Simulation summary

Q: What does r2SCAN give for Cu3Se4 (space group No. 12)?
A: The copper 3d density of states at the Fermi energy per eV per copper atom is 0.36 and the selenium 4p density of states at the Fermi energy per eV per selenium atom is 0.60.

Q: What does r2SCAN give for MgRhAg2 (space group P4/mmm)?
A: The ρλ figure of merit along the worst transport axis is 12.5 ×10⁻¹⁶ Ω m².

Q: What does r2SCAN+U give for TiNiMg30O32 (space group No. 123)?
A: The calculated bandgap energy is 1.0 eV.

Q: What does r2SCAN with spin–orbit coupling give for AgYCaSe3 (space group No. 12)?
A: The hole-band spin splitting is 0.00 meV, the k-linear spin-splitting coefficient of the valence band is 0.00 eV Å, the conduction-electron spin splitting is 0.00 meV and the CB spin-splitting coefficient α is 0.00 eV Å.

Task: estimate the r2SCAN result for AlPd3Mg3 (space group No. 166).
Answer: ε″ (interband, 3 eV) 7.1 and ε″ (interband, 5 eV) 4.4

Task: estimate the r2SCAN result for MoIr2Si (space group No. 123).
Answer: ρλ figure of merit along the worst transport axis 23.0 ×10⁻¹⁶ Ω m²

Q: What does r2SCAN give for TiGa2 (space group I41/amd)?
A: The V_zz at the Ti nucleus is -1.25 ×10²¹ V/m², the EFG asymmetry (Ti) is 0.73, the abs(C_Q) for Ti is 7.49 MHz and the max. NQR freq. (Ti) is 1.51 MHz.

Q: What does r2SCAN shifted to the HSE06 gap give for Mo4U2Na6O21 (space group No. 2)?
A: The long-wavelength refractive index is 1.93, the electronic contribution to the dielectric constant is 3.73, the 589 nm refractive index is 1.98, the long-wavelength Δn is 0.055, the birefringence value (Δn) at λ = 589 nm is 0.070 and the V_d is 26.